When the (110) face of Sc3BiTe2 [I4/mmm, No. 139] (d_slab = 8.8 Å) is calculated with DFT-PBEsol, the density of states within about 0.2 eV of the Fermi level is 0.512 states/eV per atom.
We ran hybrid DFT (HSE06) on the (001) surface of Au3Ag7 [C2/m] (14.3 Å film) (remark: doubtful) and found that its density of states within about 0.2 eV of the Fermi level is 0.262 states/eV per atom.
When a (110) film of ScSbSe (about 11 Å thick (on the ordered crystal's own axes), with Al for the outermost Sc) is calculated with DFT (r2SCAN), the density of states within about 0.2 eV of the Fermi level is 0.477 states/eV per atom.
When In2Al [C2/c, No. 15] is calculated with MGGAC, the density of states within about 0.2 eV of the Fermi level is 0.421 states/eV per atom.
When NbWMo3 [I4mm] is calculated with hybrid DFT (HSE06), the density of states within about 0.2 eV of the Fermi level is 0.308 states/eV per atom.
We ran optPBE-vdW on the (10-11) face of Ir3Sn4 [R-3m, No. 166] (d_slab = 3.6 Å) and found that its density of states within about 0.2 eV of the Fermi level is 0.691 states/eV per atom.
We ran BEEF-vdW on TaMo [Pmmm] and found that its density of states within about 0.2 eV of the Fermi level is 0.641 states/eV per atom.
We ran DFT (r2SCAN) on MnP-type nickel monogermanide and found that its density of states within about 0.2 eV of the Fermi level is 0.280 states/eV per atom.
We ran vdW-DF3-opt1 on Ti3InAl2 [P4/mmm, No. 123] and found that its density of states within about 0.2 eV of the Fermi level is 0.866 states/eV per atom.
We ran DFT-PBEsol on the (100) face of La2YSb2 [P4/mbm, No. 127] (d_slab = 12.5 Å) and found that its density of states within about 0.2 eV of the Fermi level is 1.255 states/eV per atom.
We ran r2SCAN+SOC on the (001) face of WRh2 [I41/amd, No. 141] (d_slab = 5.7 Å) and found that its density of states within about 0.2 eV of the Fermi level is 1.024 states/eV per atom.
When the (11-20) face of Nb4AuSiC2 [P-6m2, No. 187] (d_slab = 7.9 Å) is calculated with hybrid DFT (HSE06), the density of states within about 0.2 eV of the Fermi level is 0.379 states/eV per atom.
We ran optB88-vdW on an atomically thin sheet of Zr3TaSe8 [C2/m, No. 12] (N = 2 layers) and found that its density of states within about 0.2 eV of the Fermi level is 0.320 states/eV per atom.
We ran DFT (r2SCAN) on Ti3TaIn2 [P4/mmm, No. 123] and found that its density of states within about 0.2 eV of the Fermi level is 0.616 states/eV per atom.
We ran hybrid DFT (HSE06) on Mo5Ir4Ni [P4/mmm, No. 123] and found that its density of states within about 0.2 eV of the Fermi level is 0.428 states/eV per atom.
When the (001) surface of PdGa [P213] (12.2 Å film) is calculated with N12, the density of states within about 0.2 eV of the Fermi level is 0.285 states/eV per atom.
When the (100) face of SrNiGa3 [I4mm, No. 107] (d_slab = 4.3 Å) is calculated with HSE12s, the density of states within about 0.2 eV of the Fermi level is 0.571 states/eV per atom.
When Zr2TiNb2N5 [I4mm] is calculated with DFT-PBEsol (remark: doubtful), the density of states within about 0.2 eV of the Fermi level is 0.418 states/eV per atom.
We ran HISS+SOC on a (100) film of BaPt4Si4 (about 13 Å thick (on the ordered crystal's own axes), with Ir for the outermost Pt) (remark: doubtful) and found that its density of states within about 0.2 eV of the Fermi level is 0.238 states/eV per atom.
We ran hybrid DFT (HSE06) on the (311) surface of L12 TaCo3 [Pm-3m] (4.3 Å film) and found that its density of states within about 0.2 eV of the Fermi level is 0.280 states/eV per atom, its spin polarisation near the Fermi level is 22.80 % and its largest spin moment on one atom is 1.987 μB.
When the (101) face of Hf2Ge [I4/mcm, No. 140] (d_slab = 4.1 Å) is calculated with MS-B86bl, the density of states within about 0.2 eV of the Fermi level is 1.028 states/eV per atom.
We ran DFT (r2SCAN) on the (001) face of K2NiF4-type potassium tetrafluorocobaltate(II) (d_slab = 6.5 Å) and found that its density of states within about 0.2 eV of the Fermi level is 0.579 states/eV per atom, its spin polarisation near the Fermi level is -100 % and its largest spin moment on one atom is 2.742 μB.
We ran DFT-PBEsol on the (001) face of TiNbSi4 [C2/m, No. 12] (d_slab = 21.5 Å) and found that its density of states within about 0.2 eV of the Fermi level is 0.415 states/eV per atom.
We ran hybrid DFT (HSE06) on the (311) face of Sc3Ga [Pm-3m, No. 221] (d_slab = 7.8 Å) and found that its density of states within about 0.2 eV of the Fermi level is 0.920 states/eV per atom.